| Formula | Case | Method | Bond-averaged d(C–host) for C in the surface atomic layer [angstrom] | Mean C–host bond length d_avg at a site in the second atomic layer [angstrom] | Mean length of the C atom's bonds to the host (in the third atomic layer (between the dimer rows)) [Å] | Mean length of the C atom's bonds to the host (in the third atomic layer (under a dimer row)) [Å] | Mean length of the C atom's bonds to the host (in the fourth atomic layer (between the dimer rows)) [Å] | Mean length of the C atom's bonds to the host (in the fourth atomic layer (under a dimer row)) [Å] |
|---|---|---|---|---|---|---|---|---|
| H-covered Si(001)-2×1, strained by −1.5% in its plane | neutral C atom on Si's site, 2.29 nm² cell | r2SCAN+rVV10 | 1.95 | 1.96 | 2.00 | 1.96 | 2.01 | 1.98 |